First-principles data

| crystal | system | method | remark | result |
|---|---|---|---|---|
| orthorhombic antipolar ZrO2 (space group No. 61, Pbca) containing strontium on 3.12% of its cation sites and charge-balancing oxygen vacancies on 1.56% of its O sites | -2% biaxial strain relative to the polar phase's (001) plane, lowest-energy orientation for this phase, one Zr31SrO63 SQS cell | r2SCAN+rVV10 | - | effective number of nearest neighbors of Sr 6.3; mean bond length of strontium atoms 2.456 angstrom; effective number of nearest neighbors of Zr 6.7; mean bond length of zirconium atoms 2.145 angstrom; effective number of nearest neighbors of O 3.4; mean bond length of oxygen atoms 2.145 angstrom |
| polar Pca2₁ HfO2 containing Sr on 3.12% of cation sites together with compensating O-site vacancies on 1.56% of O sites | 0% biaxial strain relative to the polar phase's (001) plane, lowest-energy orientation for this phase, one Hf31SrO63 SQS cell | r2SCAN+rVV10 | - | effective number of nearest neighbors of Sr 6.3; mean bond length of strontium atoms 2.434 angstrom; effective number of nearest neighbors of Hf 6.7; mean bond length of hafnium atoms 2.128 angstrom; effective number of nearest neighbors of O 3.4; mean bond length of oxygen atoms 2.129 angstrom |
| rutile-structured TiO2 with Sr-for-Ti and F-for-O substitutions (1 and 2, respectively, per 16-f.u. supercell) | energetically preferred among sampled configurations, mechanically free, P1 structure | r2SCAN+rVV10 | not checked against measurements; the rutile cell can't hold a distortion that may lower it | effective number of neighbours coordinating strontium 5.9; maximum Sr displacement from the ideal position 0.29 angstrom; maximum O displacement from the ideal position 0.44 angstrom; maximum F displacement from the ideal position 0.50 angstrom |
| perovskite-type SrTiO3 in which barium replaces 1 of the strontium atoms in 4 formula units | Pm phase under (110) epitaxial strain of +2% | r2SCAN+rVV10 | not checked against measurements; for one orientation of the dopants | effective number of neighbours coordinating strontium 11.6; maximum Sr displacement from the ideal position 0.15 angstrom; avg. bond distance for Ti 1.950 angstrom; minimum bond length around Ti 1.850 angstrom; effective number of neighbours coordinating titanium 5.4; maximum Ti displacement from the ideal position 0.19 angstrom |
| tetragonal (P42/nmc) phase of Hf0.5Zr0.5O2 doped with Sr on 3.12% of cation sites, with 1.56% of the O sites vacant for charge compensation | -1% biaxial strain relative to the polar phase's (111) plane, lowest-energy orientation for this phase, one Zr16Hf15SrO63 SQS cell | r2SCAN+rVV10 | the tetragonal cell is distorted, and is tetragonal only on average | effective number of nearest neighbors of Sr 6.9; mean bond length of strontium atoms 2.452 angstrom; effective number of nearest neighbors of Hf 6.6; mean bond length of hafnium atoms 2.127 angstrom; effective number of nearest neighbors of Zr 6.6; mean bond length of zirconium atoms 2.146 angstrom |
| antipolar orthorhombic (Pbca) ZrO2 with Sr on 3.12% of the cation sites and compensating vacancies on 1.56% of the O sites | stress-free, one quasi-random Zr31SrO63 cell | r2SCAN+rVV10 | - | effective number of nearest neighbors of Sr 6.3; mean bond length of strontium atoms 2.454 angstrom; effective number of nearest neighbors of Zr 6.7; mean bond length of zirconium atoms 2.145 angstrom; effective number of nearest neighbors of O 3.4; mean bond length of oxygen atoms 2.145 angstrom |